Simulation summary

compound & method & result \\
\hline
Pd in place of one Mo atom 4.6 Å below the Mo/Si-terminated tetragonal MoSi2(110) surface & rev-vdW-DF2 & vertical position of Pd above the clean surface's outermost atoms -4.51 Å; off-site relaxation distance of palladium 0.05 Å; distance between Pd and the closest Si atom 2.64 Å; distance between Pd and the closest Mo atom 3.18 Å; QTAIM charge of Pd -0.61 e; max. host atom displacement 0.10 Å \\
one Pd solute atom at a substitutional site 5.2 Å under the FM Ni(100) surface & rev-vdW-DF2 & vertical position of Pd above the clean surface's outermost atoms -5.16 Å; off-site relaxation distance of palladium 0.03 Å; distance between Pd and the closest Ni atom 2.51 Å; QTAIM charge of Pd -0.31 e; shift in the total slab moment -0.2 μ_B; max. host atom displacement 0.09 Å \\
Pd_Co defect 4.3 Å beneath the Co/Si-terminated (100) surface of CoSi & rev-vdW-DF2 & vertical position of Pd above the clean surface's outermost atoms -4.32 Å; off-site relaxation distance of palladium 0.02 Å; distance between Pd and the closest Si atom 2.42 Å; distance between Pd and the closest Co atom 2.72 Å; QTAIM charge of Pd -0.87 e; max. host atom displacement 0.13 Å \\
Pd-doped Nb(110) (one substitutional Pd in the topmost layer) & rev-vdW-DF2 & vertical position of Pd above the clean surface's outermost atoms -0.09 Å; off-site relaxation distance of palladium 0.09 Å; distance between Pd and the closest Nb atom 2.71 Å; QTAIM charge of Pd -1.06 e; max. host atom displacement 0.08 Å \\